Calculations on tetragonal (P42/nmc) ZrO2 with Ge on 3.12% of the cation sites and Sn on 3.12% of the cation sites (stress-free, one quasi-random Zr30GeSnO64 cell) with r²SCAN+rVV10 yield an effective coordination number (ECN) of Ge of 4.0, a mean bond length of germanium atoms of 1.792 Å, an effective coordination number (ECN) of Zr of 6.5, a mean bond length of zirconium atoms of 2.148 Å, an effective coordination number (ECN) of Sn of 5.7 and a mean bond length of tin atoms of 2.068 Å.